Calculated properties

formula & symmetry & case & functional & remark & result \\
\hline
dimagnesium carbide & Fm$\bar{3}$m, no. 225 & $\mathrm{B_{Mg}}$ center & a hydrogen-like model (on r2SCAN's band mass) & a hydrogen-like estimate & defect's donor level by DD-RSH-CAM, below the conduction-band bottom 0.02 eV; defect's deepest level by DD-RSH-CAM, from the nearer band edge 0.02 eV \\
B-tantalum pentoxide & - & $\mathrm{Nb_{i}}$ center & the study of a defect in DD-RSH-CAM (with r2SCAN's lattice and size correction) & - & defect's donor level by DD-RSH-CAM, below the conduction-band bottom 1.03 eV; defect's acceptor level by DD-RSH-CAM, above the valence-band top 4.75 eV; defect's deepest level by DD-RSH-CAM, from the nearer band edge 2.13 eV \\
B4 magnesium selenide & - & $\mathrm{S_{i}}$ center & the study of a defect in DD-RSH-CAM (with r2SCAN+rVV10's lattice and size correction) & - & defect's donor level by DD-RSH-CAM, below the conduction-band bottom 3.55 eV; defect's acceptor level by DD-RSH-CAM, above the valence-band top 3.33 eV; defect's deepest level by DD-RSH-CAM, from the nearer band edge 1.29 eV \\
Li4Ta3NbO12 & R3 & Ge on Nb's site & the study of a defect in DD-RSH-CAM (with r2SCAN's lattice and size correction) & - & defect's donor level by DD-RSH-CAM, below the conduction-band bottom 4.35 eV; defect's acceptor level by DD-RSH-CAM, above the valence-band top 2.21 eV; defect's deepest level by DD-RSH-CAM, from the nearer band edge 2.21 eV \\
zinc-blende GaAs & F-43m & interstitial C & the study of a defect in DD-RSH-CAM (with r2SCAN's lattice and size correction) & - & defect's donor level by DD-RSH-CAM, below the conduction-band bottom 0.94 eV; defect's acceptor level by DD-RSH-CAM, above the valence-band top 1.39 eV; defect's deepest level by DD-RSH-CAM, from the nearer band edge 0.58 eV \\
C$_4$O$_2$S$_4$ & P2$_1$/c, no. 14 & $\mathrm{Cd_{i}}$ center & the study of a defect in DD-RSH-CAM (with r2SCAN+rVV10's lattice and size correction) & - & defect's donor level by DD-RSH-CAM, below the conduction-band bottom 2.88 eV; defect's deepest level by DD-RSH-CAM, from the nearer band edge 1.92 eV \\
HgTe & P3221 & interstitial Po & the study of a defect in DD-RSH-CAM (with r2SCAN+rVV10's lattice and size correction) & - & defect's donor level by DD-RSH-CAM, below the conduction-band bottom 0.27 eV; defect's deepest level by DD-RSH-CAM, from the nearer band edge 0.30 eV \\
As$_{16}$S$_{17}$ & P1, no. 1 & vanadium substitutional on As & the study of a defect in DD-RSH-CAM (with r2SCAN+rVV10's lattice and size correction) & - & defect's donor level by DD-RSH-CAM, below the conduction-band bottom 2.88 eV; defect's acceptor level by DD-RSH-CAM, above the valence-band top 2.25 eV; defect's deepest level by DD-RSH-CAM, from the nearer band edge 0.90 eV \\